Computed values

compound; case; method; remark; result
IGZO; recoil event initiated on the oxygen sublattice, layered, ordered Ga/Zn sites, lattice constants b < a < c, 2 Ga + 2 Zn neighbours, 182 atoms, T = 0 K, PKA direction [0.39 -1 -0.17], 62° from the nearest bond direction, impact parameter 0.5 Å on the O atom 4.2 Å along the path, single run with E_PKA = 14.3 eV; r2SCAN molecular dynamics; may be off, as a trajectory didn't conserve energy well; "time of the highest potential energy 106.4 fs; distance of the struck atom from its site (at the highest potential energy) 3.84 Å; closest Ga-Ga approach in the cell 2.98 Å; closest Ga-In approach in the cell 3.29 Å; closest Ga-O approach in the cell 1.68 Å; closest Ga-Zn approach in the cell 2.69 Å"
InGaAs2; recoil event initiated on the gallium sublattice, CuAu-ordered zinc blende, PKA bonded to 4 As, 144-atom supercell, 0 K, recoil along [-0.61 -1 0.69], 12° from the nearest bond direction, impact parameter 0.5 Å to the As atom 2.4 Å ahead, single trajectory at E_PKA = 15.7 eV; r2SCAN molecular dynamics; -; "time of the highest potential energy 192.9 fs; distance of the struck atom from its site (at the highest potential energy) 1.56 Å; closest As-As approach in the cell 2.29 Å; closest As-Ga approach in the cell 1.67 Å; closest As-In approach in the cell 2.32 Å; closest Ga-Ga approach in the cell 2.97 Å"